[r²SCANh, of the electrons alone, at long wavelengths] AcScO3 (R-3c, #167): birefringence = 0.049, refractive index = 2.083
[DFT-r2SCAN] InAl3Te6 (Pm, #6): formation energy = -0.52 eV/atom